Calculated properties

According to DFT-PBE, Co2IrPd2Si5 [P4mm] has a D(E) averaged from about 0.2 eV below to about 0.2 eV above E$_{F}$ of 0.581 states/eV per atom.

At the DFT (LDA) level, Si$_{3}$C$_{2}$ [#160] shows a D(E) averaged from about 0.2 eV below to about 0.2 eV above E$_{F}$ of 0.166 states/eV per atom.

According to DFT-r2SCAN, Zr3MoN4 [Cmmm] (+1.5% uniaxial strain along [010]) has a D(E) averaged from about 0.2 eV below to about 0.2 eV above E$_{F}$ of 0.275 states/eV per atom.

At the DFT (LDA) level, ordered Sn$_{0.25}$Si$_{0.25}$Ge$_{0.5}$ [#156] ((0001) biaxial strain, ε = +2%) shows a D(E) averaged from about 0.2 eV below to about 0.2 eV above E$_{F}$ of 0.056 states/eV per atom, an elastic strain energy of 9.039 meV/atom and an average in-plane stress (tensile positive) of 2.989 GPa.

According to DFT (LDA), In4PO4I [C2/m] (+3% uniaxial strain along [100]) (remark: doubtful: the average over energy may be far from the value at the Fermi level itself, and can even change the other way) has a D(E) averaged from about 0.2 eV below to about 0.2 eV above E$_{F}$ of 0.370 states/eV per atom.

According to DFT-PBE, Cs$_{2}$AuInI$_{6}$ [#123] has a D(E) averaged from about 0.2 eV below to about 0.2 eV above E$_{F}$ of 0.125 states/eV per atom.

At the DFT-PBE level, LaPd5 [P6/mmm] (-3% biaxial strain in the (0001) plane) shows a D(E) averaged from about 0.2 eV below to about 0.2 eV above E$_{F}$ of 0.721 states/eV per atom, an elastic strain energy of 26.28 meV/atom and an average in-plane stress (tensile positive) of -8.210 GPa.

According to WC, rock-salt NbC [#225] (under 4.5 GPa) has a D(E) averaged from about 0.2 eV below to about 0.2 eV above E$_{F}$ of 0.355 states/eV per atom and a Fermi-surface average of v$_{F}$ of 8.281 10⁵ m/s.

At the DFT (LDA) level, Ag$_{3}$Sn [#187] (under 2.5 GPa) shows a D(E) averaged from about 0.2 eV below to about 0.2 eV above E$_{F}$ of 0.263 states/eV per atom and a Fermi-surface average of v$_{F}$ of 12.33 10⁵ m/s.

At the rSCAN level, LaAg$_{3}$Si$_{2}$ [#191] shows a D(E) averaged from about 0.2 eV below to about 0.2 eV above E$_{F}$ of 0.429 states/eV per atom.

According to DFT-r2SCAN, Zr$_{3}$Cu [#221] (uniaxial [111] strain of -1.5%, laterally clamped) has a D(E) averaged from about 0.2 eV below to about 0.2 eV above E$_{F}$ of 1.194 states/eV per atom, a Fermi-surface average of v$_{F}$ of 2.885 10⁵ m/s, an elastic strain energy of 1.993 meV/atom and a uniaxial tensile stress (negative in compression) of -2.093 GPa.

According to PW91, AuSn$_{8}$Sb [#21] (remark: doubtful: the k-mesh, or the interpolation on it, may be too coarse) has a D(E) averaged from about 0.2 eV below to about 0.2 eV above E$_{F}$ of 0.534 states/eV per atom.

According to DFT-r2SCAN, Ca$_{3}$SiGe$_{5}$ [#146] ((0001) biaxial strain, ε = -2.4%) has a D(E) averaged from about 0.2 eV below to about 0.2 eV above E$_{F}$ of 0.072 states/eV per atom.

According to DFT-r2SCAN, ZrWSi$_{2}$ [#47] (under 9 GPa) has a D(E) averaged from about 0.2 eV below to about 0.2 eV above E$_{F}$ of 0.508 states/eV per atom and a Fermi-surface average of v$_{F}$ of 5.822 10⁵ m/s.

At the PW91 level, Co$_{3}$Ni$_{2}$Cu [#164] shows a D(E) averaged from about 0.2 eV below to about 0.2 eV above E$_{F}$ of 1.089 states/eV per atom, an electron spin polarization in an energy window around E$_{F}$ of -68.38 % and a maximum site-projected spin moment of 1.740 μB.

At the DFT-r2SCAN level, Nb$_{4}$TiN$_{5}$ [#139] ((100) biaxial strain, ε = +1%) (remark: doubtful) shows a D(E) averaged from about 0.2 eV below to about 0.2 eV above E$_{F}$ of 0.428 states/eV per atom.

At the PBEsol+D3(BJ) level, PbGeCS [#156] ((0001) biaxial strain, ε = -1%) (remark: doubtful) shows a D(E) averaged from about 0.2 eV below to about 0.2 eV above E$_{F}$ of 0.117 states/eV per atom.

According to vdW-DF2, rock-salt SnP has a D(E) averaged from about 0.2 eV below to about 0.2 eV above E$_{F}$ of 0.402 states/eV per atom.

At the PW91 level, rock-salt TaC shows a D(E) averaged from about 0.2 eV below to about 0.2 eV above E$_{F}$ of 0.310 states/eV per atom and a Fermi-surface average of v$_{F}$ of 9.748 10⁵ m/s.

According to DFT-PBE, PdPb$_{2}$ [#140] (+4.5% biaxial strain parallel to (001), zero out-of-plane strain) has a D(E) averaged from about 0.2 eV below to about 0.2 eV above E$_{F}$ of 0.577 states/eV per atom, an elastic strain energy of 39.40 meV/atom and an average in-plane stress (tensile positive) of 5.138 GPa.

According to DFT-r2SCAN, LuHf$_{2}$Zr [#25] has a D(E) averaged from about 0.2 eV below to about 0.2 eV above E$_{F}$ of 0.721 states/eV per atom, a Fermi-surface average of v$_{F}$ of 3.089 10⁵ m/s, a Hill shear modulus of 56.82 GPa, an isotropic Young's modulus in the Voigt–Reuss–Hill (VRH) scheme of 140.5 GPa, a Poisson's ratio ν$_{H}$ in the Hill approximation of 0.236 and a longitudinal acoustic velocity (polycrystalline average) of 3.891 km s⁻¹.

At the DFT-r2SCAN level, NiCu [#221] (under 12 GPa) (remark: doubtful) shows a D(E) averaged from about 0.2 eV below to about 0.2 eV above E$_{F}$ of 1.122 states/eV per atom and an electron spin polarization in an energy window around E$_{F}$ of -71.87 %.

At the DFT-PBEsol level, Ni$_{3}$Fe [#166] ((0001) biaxial strain, ε = -1%) shows a D(E) averaged from about 0.2 eV below to about 0.2 eV above E$_{F}$ of 1.204 states/eV per atom, a Fermi-surface average of v$_{F}$ of 2.728 10⁵ m/s, an electron spin polarization in an energy window around E$_{F}$ of -61.93 %, a maximum site-projected spin moment of 2.362 μB, an elastic strain energy of 3.392 meV/atom and an average in-plane stress (tensile positive) of -4.667 GPa. In experiments on unstrained Ni3Fe (Cu3Au type (L1_2), Pm-3m), the ordered moment is 2.97 μB (for Fe, 298 K, neutron diffraction and magnetization).

At the LAK level, ZrHfCN [#160] (same cell size and shape as ZrTaCN) shows a D(E) averaged from about 0.2 eV below to about 0.2 eV above E$_{F}$ of 0.219 states/eV per atom and a Fermi-surface average of v$_{F}$ of 9.063 10⁵ m/s.